Compound  Space group  Case  Functional  Result  experimental value
trigonal Mg2SnPBr3  P-3m1, no. 164  -  r2SCAN+rVV10  density 3.99 g/cm³; energy above competing phases 38 meV/atom; cohesive energy 3.33 eV/atom  -
SrTaVO6  P21/c  -  r2SCAN meta-GGA  density 5.39 g/cm³; cohesive energy 6.56 eV/atom  -
triclinic scandium gold phosphide Sc2Au3P4  P-1, no. 2  -  r2SCAN+rVV10  density 7.43 g/cm³; energy above competing phases 224 meV/atom; cohesive energy 4.37 eV/atom; states at Fermi level 0.17 per eV per atom  -
triclinic Au3SbSe4  P-1, no. 2  -  r2SCAN+rVV10  density 9.03 g/cm³; energy above competing phases 60 meV/atom; cohesive energy 3.22 eV/atom; states at Fermi level 0.07 per eV per atom  -
monoclinic Cu2SiO3(SeO3)  P21/c, no. 14  -  r2SCAN+rVV10  density 4.54 g/cm³; energy above competing phases 42 meV/atom; cohesive energy 4.74 eV/atom  -
Ni3P2  Cmcm  no spin  r2SCAN+rVV10  density 6.43 g/cm³; cohesive energy 4.78 eV/atom; states at Fermi level 0.555 per eV per atom  -
cubic magnesium selenide MgSe  Pm-3n, no. 223  -  r2SCAN+rVV10  density 2.67 g/cm³; energy above competing phases 147 meV/atom; cohesive energy 3.58 eV/atom  MgSe (phase not stated): cohesive energy = 662 kJ/mol (heats of formation); MgSe (rock salt, Fm-3m): density = 4.21 g/cm³
hexagonal KMn3Fe2O8(OH)3  P63/m, no. 176  -  r2SCAN+U  density 4.27 g/cm³  -
orthorhombic iron nickel silicide Fe11Ni9Si12  Amm2, no. 38  -  DFT (PBEsol)  density 7.01 g/cm³; energy above competing phases 94 meV/atom; states at Fermi level 0.59 per eV per atom  -
cubic K2SiH6  Fm-3m  -  r2SCAN meta-GGA  density 1.60 g/cm³; energy above competing phases -84 meV/atom; cohesive energy 2.52 eV/atom  -
tetragonal Mg3O2Se  P4/mmm, no. 123  -  r2SCAN+rVV10  density 3.78 g/cm³; energy above competing phases 59 meV/atom; cohesive energy 4.76 eV/atom  -
orthorhombic yttrium rhodium zinc silicide YRhZnSi  Cmcm, no. 63  -  r2SCAN meta-GGA  density 6.55 g/cm³; energy above competing phases 176 meV/atom; cohesive energy 4.67 eV/atom; states at Fermi level 0.54 per eV per atom  -
Al2RuO6  P-31m  -  r2SCAN meta-GGA  density 5.05 g/cm³; energy above competing phases 88 meV/atom; cohesive energy 5.55 eV/atom; states at Fermi level 0.18 per eV per atom  -
Mg6Ni3Fe2O12  C2/m  -  r2SCAN+U  density 4.72 g/cm³; energy above competing phases 19 meV/atom  -
cubic copper technetium oxide Cu3TcO4  P-43m, no. 215  -  r2SCAN+U  density 5.96 g/cm³; energy above competing phases 194 meV/atom  -
tetragonal Li3Mn8Al5 intermetallic  I4/mmm, no. 139  -  r2SCAN meta-GGA  density 4.31 g/cm³; cohesive energy 3.16 eV/atom; states at Fermi level 0.524 per eV per atom  -
orthorhombic LaTh2As3Te  P212121, no. 19  -  r2SCAN+rVV10  density 8.45 g/cm³; energy above competing phases 85 meV/atom; cohesive energy 5.65 eV/atom  -
cubic Lu(BH4)3  Fm-3c, no. 226  -  r2SCAN meta-GGA  density 2.34 g/cm³; energy above competing phases -84 meV/atom; cohesive energy 3.50 eV/atom  -
trigonal Ti2TaCN2  P-3m1, no. 164  -  r2SCAN meta-GGA  density 8.67 g/cm³; cohesive energy 7.11 eV/atom; states at Fermi level 0.356 per eV per atom  -
monoclinic barium nickel hafnium oxide BaNi2HfO6  C2/m, no. 12  -  r2SCAN+U  density 7.32 g/cm³; energy above competing phases 54 meV/atom  -
orthorhombic dysprosium vanadium oxide DyVO4  Cmc21, no. 36  -  r2SCAN meta-GGA  density 6.71 g/cm³; energy above competing phases 180 meV/atom  -
NiAlAsSe  P-3m1  -  r2SCAN+rVV10  density 5.36 g/cm³; energy above competing phases 137 meV/atom; cohesive energy 4.12 eV/atom; states at Fermi level 0.26 per eV per atom  -
rhombohedral ordered In2.5Al0.5O2  R-3m, no. 166  -  r2SCAN meta-GGA  density 6.74 g/cm³; energy above competing phases 37 meV/atom; cohesive energy 4.26 eV/atom; states at Fermi level 0.15 per eV per atom  -
tetragonal uranium rhenium oxide UReO6  P4/mmm, no. 123  -  r2SCAN+rVV10  density 6.97 g/cm³; energy above competing phases 203 meV/atom; cohesive energy 6.19 eV/atom; states at Fermi level 0.31 per eV per atom  -
orthorhombic yttrium iridium boride YIrB  P212121, no. 19  -  r2SCAN meta-GGA  density 10.07 g/cm³; energy above competing phases -10 meV/atom; cohesive energy 6.65 eV/atom; states at Fermi level 0.61 per eV per atom  -
triclinic lanthanum magnesium titanium oxide La6Mg5Ti5O24  P-1, no. 2  -  r2SCAN meta-GGA  density 5.51 g/cm³; energy above competing phases 58 meV/atom; cohesive energy 6.52 eV/atom  -
orthorhombic MgGa2GeN4  Cmc21, no. 36  -  r2SCAN meta-GGA  density 5.26 g/cm³; energy above competing phases 2 meV/atom; cohesive energy 4.49 eV/atom  -
monoclinic strontium niobium oxide SrNb2O5  P2/m, no. 10  non-spin-polarized  r2SCAN meta-GGA  density 5.54 g/cm³; cohesive energy 6.61 eV/atom; states at Fermi level 0.137 per eV per atom  -
orthorhombic Be37Si5P26  C222, no. 21  -  SCAN  density 2.29 g/cm³  -
IrV2O6  Cmmm  -  r2SCAN meta-GGA  density 7.16 g/cm³; energy above competing phases 36 meV/atom; cohesive energy 5.77 eV/atom; states at Fermi level 0.33 per eV per atom  -
monoclinic NiBSb2  C2/m, no. 12  non-spin-polarized  r2SCAN+rVV10  density 7.18 g/cm³; cohesive energy 4.27 eV/atom; states at Fermi level 0.404 per eV per atom  -
FeReF7  P1  -  r2SCAN+U+rVV10  density 5.75 g/cm³; energy above competing phases 64 meV/atom  -